ordered NbGa₀.₅Al₁.₅ in R3̄m, no. 166 (using the Hf₂GaAl₃ cell parameters) was studied in r2SCAN meta-GGA, where its electronic DOS in a window of about ±0.2 eV centered on the Fermi energy equals 0.607 states/eV per atom.

La3GaC in Pm-3m was studied in HSE03, where its electronic DOS in a window of about ±0.2 eV centered on the Fermi energy equals 0.546 states/eV per atom, its G_H equals 40.38 GPa, its aggregate Young's modulus Y (VRH) equals 98.45 GPa, its single-crystal elastic constant C11 equals 118.0 GPa, its single-crystal elastic constant C12 equals 28.58 GPa and its single-crystal elastic constant C44 equals 37.74 GPa.

Within vdW-DF-cx, YScIn in P4/nmm is found to have an electronic DOS in a window of about ±0.2 eV centered on the Fermi energy of 1.443 states/eV per atom.

Within DFT-LDA, CrCu₅ in P4/mmm, no. 123 (remark: not the ground state; doubtful) is found to have an electronic DOS in a window of about ±0.2 eV centered on the Fermi energy of 0.502 states/eV per atom.

Ti₃Sn in Pm3̄n, no. 223 was studied in WC (remark: doubtful: the average over energy may be far from the value at the Fermi level itself, and can even change the other way), where its electronic DOS in a window of about ±0.2 eV centered on the Fermi energy equals 1.702 states/eV per atom.

Within HSE06 hybrid DFT, FeIr2Mg3 in P4/mmm (remark: not the ground state) is found to have an electronic DOS in a window of about ±0.2 eV centered on the Fermi energy of 0.224 states/eV per atom, a spin polarization P close to the Fermi level of 1.44 % and a max. atomic spin moment m_s of 3.328 μB.

Within r2SCAN meta-GGA, Ca₂ScC₃ in Immm, no. 71 (using the Ca₂ScO₃ cell parameters) is found to have an electronic DOS in a window of about ±0.2 eV centered on the Fermi energy of 1.028 states/eV per atom, a direction-averaged ω_p of 4.943 eV and a ρ × λ (directional average) of 7.381 10⁻¹⁶ Ω m².

Zr2TiAu in P42/mmc was studied in r2SCAN meta-GGA, where its electronic DOS in a window of about ±0.2 eV centered on the Fermi energy equals 0.971 states/eV per atom.

Within DFT-LDA, Lu2AgSn in Fm-3m is found to have an electronic DOS in a window of about ±0.2 eV centered on the Fermi energy of 0.999 states/eV per atom and a mean Fermi speed of 3.127 10⁵ m/s.

Within TASK, Hf₄RhIn in P4/mmm, no. 123 is found to have an electronic DOS in a window of about ±0.2 eV centered on the Fermi energy of 0.503 states/eV per atom.

Ca3AuN in Pm-3m (+2.4% uniaxial strain along [001]) was studied in HSE06 hybrid DFT, where its electronic DOS in a window of about ±0.2 eV centered on the Fermi energy equals 0.445 states/eV per atom, its strain-induced change in total energy equals 3.453 meV atom⁻¹ and its σ (uniaxial, tension positive) equals 2.025 GPa.

Within HSEsol, cubic ReO₃ (at 3 gigapascals) is found to have an electronic DOS in a window of about ±0.2 eV centered on the Fermi energy of 0.174 states/eV per atom and a mean Fermi speed of 10.81 10⁵ m/s.